| formula | space group | theory | mass per unit volume [g cm⁻³] | cohesive energy [eV atom⁻¹] |
|---|---|---|---|---|
| O25Pb7Si6Th3 | No. 143 | r²SCAN | 7.37 | 6.00 |